Calculated properties

RPBE gives In₅Sn₂Bi₅ (C2/m) (remark: +0.82 eV on another face) a RPBE-calculated oxygen adsorption energy ΔE_O* of 0.49 eV.